First-principles data

With r²SCAN+rVV10, we obtain for a surface Ni atom (bonded to 5 Si, and to I and Ti of the adsorbate; level with the adsorbate-free surface's top heavy atom) beside intact adsorbed TiI4 on bare NiSi(010), in the setting Pnma, whose b is the shortest axis (coverage 0.89 per nm²) (remark: the thin slab distorts; the surface is metastable, as it has a lower form; partly dissociated, with a bond stretched by over 18%; at best metastable, as a reacted form is lower) a smallest bonded Ni–Si distance of 2.33 Å, a longest Ni–Si bond length of 2.66 Å, a Ni(surface)-I(adsorbate) bond distance of 2.70 Å and a Ni(surface)-Ti(adsorbate) bond distance of 3.20 Å.